Computed values

TASK gives the carbon interstitial (C_i) in the vicinity of the SiO2–4H-SiC(1-100) interface (0.9 Å into the 4H-SiC from interface 1, bonded to 3 C at charge +2, bonded to 3 C + 1 Si at charge -4) (remark: one site in one model; includes a wider rearrangement of the stack; the defect moves or rebonds away from this site; not converged with the cell's size; an unsure charge correction; the same calculation in HSE06 missed its lab check) an E(0/-2) − E_V in terms of the 4H-SiC valence band edge of 1.71 eV, an E(-2/-3) − E_V in terms of the 4H-SiC valence band edge of 2.46 eV and an E(-3/-4) − E_V in terms of the 4H-SiC valence band edge of 2.83 eV.